[r2SCAN with a full core hole] amorphous Ga2O3, O atom (neighbours Ga at 1.91 Å (which has 4 O), Ga at 1.93 Å (5 O), Ga at 2.24 Å (5 O), Ga at 2.27 Å (5 O); 1.55 Å from the defect) at an O vacancy (charge +2; the missing O was bonded to 3 Ga; nearest metals Ga at 1.7 Å, Ga at 2.0 Å, Ga at 2.8 Å, Ga at 3.3 Å and Ga at 3.3 Å), 1 eV broadening, energy scale calibrated to ZnO's measured peak (remark: such values missed their lab check; a learned potential made the glass; includes a lasting rearrangement of the glass): O K-edge absorption onset at a cross section of 0.25 Mb = 532.33 eV, center of mass of the O K-edge XAS spectrum between 528 and 548 eV = 538.49 eV, energy of the 1st of 3 peaks in the oxygen K-edge X-ray absorption spectrum = 533.5 eV, E_peak (O K-edge XAS, 2nd of 3 peaks) = 538.6 eV, photon energy at the 3rd of 3 O K-edge absorption maxima = 540.3 eV